1. Rb4La3YS8 [R-3m]: hybrid DFT (HSE06) theoretical band-gap energy 3.4 eV
2. Ce3PuO8 [Cmmm]: hybrid DFT (HSE06) theoretical band-gap energy 2.6 eV
3. Zn4MnSe4S [Imm2]: hybrid DFT (HSE06) theoretical band-gap energy 2.7 eV
4. Ac3AgCo2O9 [Cc]: r2SCAN+U theoretical band-gap energy 0.7 eV
5. ZrC5H5Br3 [P-1]: r2SCAN+rVV10 theoretical band-gap energy 2.6 eV
6. In2S3 [Cmc21]: hybrid DFT (HSE06) theoretical band-gap energy 2.2 eV; vs measured: In2S3 (β, I41/amd): band gap = 2.0 eV (direct)
7. InZr3S6 [P21/m]: DFT (r2SCAN) theoretical band-gap energy 0.0 eV
8. NaMgRhF6 [P-31c]: hybrid DFT (HSE06) theoretical band-gap energy 4.7 eV
9. Li3Pt3O8 [R-3m]: hybrid DFT (HSE06) theoretical band-gap energy 0.0 eV
10. Ca5MnO6 [C2/m]: hybrid DFT (HSE06) theoretical band-gap energy 4.5 eV
11. Ca11ZnSb9 [Iba2]: hybrid DFT (HSE06) theoretical band-gap energy 0.0 eV
12. La3Mg3AuTl2 [P-62m]: DFT (r2SCAN) theoretical band-gap energy 0.0 eV